Within r2SCAN+rVV10, ordered Cs0.6Rb0.2K0.2I in No. 160 is found to have a crystallographic density D_x of 3.70 g cm⁻³, an energy relative to competing phases of 29 meV per atom and an E_coh of 2.87 eV atom⁻¹.